Computed values

ωB97M-V//ωB97X-D3(BJ) predicts that gaseous Cr(CO)5(NCMe) (name: (acetonitrile)pentacarbonylchromium) has a Cr 3d contribution to the orbital from which the electron is removed in vertical ionisation of 69 %, an O 2p contribution to the orbital from which the electron is removed in vertical ionisation of 15 %, a C 2p contribution to the orbital from which the electron is removed in vertical ionisation of 13 % and a root-mean-square (RMS) radius of the orbital from which the electron is removed in vertical ionization of 1.7 Å.